Simulation summary

NiAg3In8 (space group No. 5), -1% uniaxial strain along [001] | DFT-PBEsol | volume per atom 21 Å³ per atom